Computed values

| formula | space group | method | elastic tensor component C11 [GPa] | elastic tensor component C12 [GPa] | elastic tensor component C13 [GPa] | elastic tensor component C22 [GPa] | elastic tensor component C23 [GPa] | elastic tensor component C33 [GPa] |
|---|---|---|---|---|---|---|---|---|
| Na6(PO4)2·H2O | C2/c | r2SCAN | 69.2 | 36.1 | 37.4 | 114 | 26.0 | 101 |